crystal	symmetry	system	expt.	theory	remark	result
AuSr2As	Fm-3m	-	-	PET-OMat-S (machine-learned potential)	-	lowest q = 0 optical phonon frequency ν_opt (minus sign if imaginary) 60.29 cm-1
GaBNAs	P-6m2	at 1 GPa	-	OFR2	-	calculated E_gap 0.26 eV
YN	P63/mmc	-	YN (Fm-3m): formation enthalpy -301 kJ/mol, or -1.56 eV/atom (298 K)	SCAN+rVV10	-	formation energy per atom -1.97 eV atom⁻¹
monoclinic gallium sesquioxide	-	at 15 GPa	Ga2O3 (β, monoclinic, C2/m) at ambient pressure: smallest direct gap 4.76 eV	RS-DDH	-	calculated direct gap Eg,dir 5.480 eV
Nb5Fe	P4/mmm	-	-	HSEsol	-	magnetic moment 0.10 μ_B/atom
In4Si3GeO14	R-3m	-	-	HSE06	-	calculated E_gap 3.52 eV
Rb2SiH6	Fm-3m	-	-	AM05	-	atomic volume 14.9 Å³/atom
InAg4La	F-43m	-	-	PBEsol	-	formation energy per atom -0.29 eV atom⁻¹
PbSi5C6	Pmm2	-	-	HSE06	-	calculated direct gap Eg,dir 1.551 eV; directionally averaged hole effective mass (harmonic mean) 0.654 m_e
Rh3ZrY2	P-3m1	-	-	PET-OMat-S (machine-learned potential)	-	formation energy per atom -0.80 eV atom⁻¹
CuRh2Pt	Cmmm	-	-	PET-MAD-S 1.6 (machine-learned potential)	-	G_VRH 93.75 GPa; Young's modulus (Voigt–Reuss–Hill average) 246.5 GPa; Poisson's ratio (Hill) 0.315; longitudinal acoustic velocity (polycrystalline average) 4.971 km s⁻¹; polycrystalline transverse sound velocity 2.585 km s⁻¹; θD^el 359.6 K
MgCaBa	Imma	-	-	HSE06	doubtful: the average over energy may be far from the value at the Fermi level itself, and can even change the other way	DOS within ~0.2 eV of EF 0.968 states/eV per atom